Task: estimate the DFT-r2SCAN result for Al$_{2}$BaP$_{2}$ (No. 194).
Answer: DOS within ~0.4 eV of E$_{F}$ 0.070 states/eV per atom

Task: estimate the DFT-PBEsol result for molybdenum at the tantalum position in Co$_{6}$TaTi (No. 123) (sublattice concentration 1/4).
Answer: DOS within ~0.4 eV of E$_{F}$ 1.095 states/eV per atom

Q: What does DFT (LDA) give for a 2D sheet of PtSe$_{2}$ (platinum(IV) selenide) (remark: doubtful: the average over energy may be far from the value at the Fermi level itself, and can even change the other way)?
A: The DOS within ~0.4 eV of E$_{F}$ is 0.015 states/eV per atom.

Task: estimate the GFN1-xTB (tight binding) result for P substituting for Ge in Si2CGe (R3m) (14.3% P).
Answer: DOS within ~0.4 eV of E$_{F}$ 0.237 states/eV per atom